First-principles data

FIn18N18Zr36 (P-6m2, no. 187), without spin polarization / DFT (r2SCAN) / average volume per atom 17 Å³ per atom
Pd-Pt-Al compound Pd3Pt4Al (I4/mmm, no. 139) / r2SCAN+rVV10 (remark: the magnetic order is undecided) / total magnetic moment per atom 0.0 μB per atom
cesium tin arsenide (Cs2SnAs2) (Ibam, no. 72), H interstitial defect / the study of a defect in DD-RSH-CAM (on r2SCAN+rVV10's structures) / defect acceptor ionization energy EA − EV from DD-RSH-CAM 1.59 eV / deepest defect level from the nearest band edge (DD-RSH-CAM) 0.55 eV / DD-RSH-CAM donor ionization energy of interstitial hydrogen (level below EC) 0.55 eV
magnesium cadmium zinc sulfide (MgCdZn2S4) (Pc, no. 7) / a fit to the RPA's screening (on r2SCAN's bands) / screening wavenumber 1.25 Å⁻¹
zirconium phosphide (Zr3P) (P42/n, no. 86), (130) slab / DFT-PBEsol / electron work function 3.6 eV
Fe7O32P8Sc (P1, no. 1) / r2SCAN+U / theoretical smallest valence-to-conduction band separation at the same k-point 3.09 eV
ThCr2Si2-type Pd2Sb2Sr (I4/mmm, no. 139) / DFT (r2SCAN) / E_form -0.8 eV atom⁻¹
Ti-Cu compound Ti3Cu2 (P4/nmm, no. 129) / r2SCAN, harmonic / lowest zone-center optical phonon frequency from r2SCAN (imaginary modes shown as negative) 76 cm^-1 / highest Γ-point phonon frequency without LO-TO splitting (r2SCAN) 307 cm^-1 / min. cell-doubling phonon freq. (r2SCAN, imaginary as negative) 36 cm^-1 / wavenumber of the largest imaginary mode at the r²SCAN level (written as negative, 0 if absent) 0 cm^-1 / max. phonon freq. (r2SCAN) 314 cm^-1 / mode-averaged phonon frequency ω_avg from the r2SCAN meta-GGA 191 cm^-1
Pr3Ni4Ga2 (C2/m) / DFT (r2SCAN) / D_calc 7.68 g cm⁻³ / signed distance to the hull of all other phases (positive above) -4 meV atom⁻¹ / electronic density of states at the Fermi level N(EF) 0.71 per eV per atom
CaCo3Ni8O32P8 (P1, no. 1) / r2SCAN+U / E_form -2.1 eV atom⁻¹
spinel GeNi2O4 / r2SCAN+U+rVV10 / E_form -1.6 eV atom⁻¹
P4Se4 (P21/c, no. 14) / r2SCAN+rVV10 / average volume per atom 25 Å³ per atom
Fe4H4Li12O32P7Sb (P1, no. 1) / r2SCAN+U (remark: the magnetic order is undecided) / maximum magnetic moment on an individual atom 3.48 μ_B / saturation magnetization 0.00 T / energy advantage of parallel spin alignment over the best alternative arrangement -1 meV per magnetic atom
Ag2SnCl6 (R-3) / DD-RSH-CAM with spin-orbit coupling / theoretical bandgap difference (lowest direct − fundamental, DD-RSH-CAM) 0.06 eV
holmium chromium oxide (Ho3CrO6) (R-3, no. 148), (0001) slab / r2SCAN+U / specific surface energy 1.5 J/m2
titanium nitride (Ti8N5) (P-4m2, no. 115), (001) slab / RPA, on RPBE's structures / ΔE_ads of CO at the RPA level -2.96 eV